Within LDA, ZrSnPtS6 [P3m1] is found to have a theoretical band gap of 0.5 eV.

kesterite Ag2ZnSiS4 was studied in PBEsol, where its static dielectric constant equals 9.

Al3 As6 In4 N1 [R3m] (+3% biaxial strain in the (0001) plane) was studied in PBEsol+D3(BJ), where its theoretical band gap equals 0.0 eV.

Sc2Ge2O7 [C2/c] was studied in r2SCAN, where its volume equals 13 Å³/atom.

Ag1 K1 O2 [Pmmm] was studied in MGGAC, where its mean electron effective mass equals 0.83 m_e.

Within HSE06, Ge4 Pd1 Pt3 [Pm] (on the lattice of Pt3NiGe4) is found to have a theoretical band gap of 0.0 eV.

Within PBEsol+DMFT, FeZn5Cd [Ama2] is found to have a largest lasting moment of a d shell in the paramagnet of 0.749 μB, a largest instantaneous moment of a d shell of 1.796 μB and a mass enhancement of the quasiparticles of 1.718.

Within SOGGA, B19 TiPd (-0.5% uniaxial strain along [001]) is found to have a density of states within about 0.2 eV of the Fermi level of 1.187 states/eV per atom, a mean Fermi velocity of 2.972 10⁵ m/s, an energy relative to the unstrained cell of 0.314 meV/atom and a uniaxial stress, positive in tension of -0.945 GPa.

Ga2 Pd2 Pt1 [C2] was studied in r2SCAN, where its mean distance from the Ga site to its 7 nearest neighbours equals 2.546 Å.

Al2 As6 B1 Ga1 In2 [P1] (P1 order with 55% unlike pairs) was studied in PET-OMAD-S+D3(BJ) (machine-learned potential), where its energy relative to the Cm order with 30% unlike pairs equals 0.347 meV/atom.

Al6 Ni1 Pd5 [Immm] was studied in r2SCAN, where its volume equals 14 Å³/atom.

Within PBEsol, Cu1 Ir2 Li1 O6 [R3] is found to have a volume of 10 Å³/atom.

Se8 Sn1 W2 [P-3m1] was studied in SOGGA (remark: doubtful: it includes the strain energy of another functional's geometry), where its formation energy equals 0.2 eV/atom.

I1 Pb1 Sb1 Se2 [C2/m] was studied in PBEsol, where its mean electron effective mass equals 0.23 m_e.

Within PBEsol, SnSb3 [I4/mmm] is found to have a density of states within about 0.2 eV of the Fermi level of 0.484 states/eV per atom, a shear modulus (Hill average) of 27.65 GPa, a Young's modulus (Hill average) of 72.14 GPa, an energy relative to the R-3m structure of 14.79 meV/atom, a Poisson's ratio (Hill average) of 0.304 and a longitudinal speed of sound in a polycrystal of 3.732 km/s.

Within MS-B86bl, ordered Al4.5In1.5N [P-3m1] is found to have a density of states within about 0.4 eV of the Fermi level of 0.341 states/eV per atom.

When unstrained MoB2 (hexagonal, P6/mmm) is measured, a = 3, c = 3.1 Å and the density is 8 g/cm³. alpha-MoB2 [P6/mmm] (+3% biaxial strain in the (11-20) plane) was studied in r2SCAN, where its lattice constant a equals 3.074 Å, its lattice constant c equals 3.424 Å, its density equals 7.133 g/cm³, its mean distance to the nearest neighbour equals 1.972 Å, its shortest distance from Mo to its first shell of neighbours equals 2.435 Å and its longest distance from Mo to its first shell of neighbours equals 2.484 Å.

Within EAM (force field), Fe2 Ni3 Pd3 [Pmmm] (-2% biaxial strain in the (001) plane) is found to have an energy relative to the unstrained cell of 4.642 meV/atom and a mean in-plane stress, positive in tension of -3.123 GPa.

Within PBEsol, ordered Ge0.5Si0.5O2 [P-42_1m] (-0.8% biaxial strain in the (100) plane) (remark: without LO-TO splitting) is found to have a highest zone-center phonon frequency of 881 cm-1.

Within PBEsol, Ag1 Ru5 W4 [C2/m] (on the lattice of Nb4Ru5Ag) is found to have a density of states within about 0.2 eV of the Fermi level of 0.761 states/eV per atom.

TaNbCo5Ni [P4/mmm] was studied in PET-OMat-S (machine-learned potential), where its bulk modulus equals 210 GPa.

Within HSE06+D3(BJ), C30H15IN9 [P1] (at 2 GPa) (remark: doubtful: a missing or small moment may come from starting with too little spin, or none) is found to have a largest spin moment on one atom of 0.000 μB.

Within HSE06+BSE, B1 Br1 H5 N1 [Cmc2_1] is found to have a binding energy of the lowest direct exciton of 1.566 eV, an energy of the lowest bright exciton of 5.066 eV, an onset of strong absorption (10 per μm) of 5.429 eV, a reflectance at 589 nm of 7.894 % and a refractive index at 589 nm of 1.782.

Hg2 Mg1 Se1 Te2 [Immm] was studied in WC, where its density of states within about 0.2 eV of the Fermi level equals 0.389 states/eV per atom.